Task: estimate the MACE-MPA-0 (machine-learned potential) result for MgIrRuNiC (Pmmm, #47) (remark: without LO-TO splitting).
Answer: highest phonon wavenumber at q = 0 (without LO–TO splitting) 439 cm^-1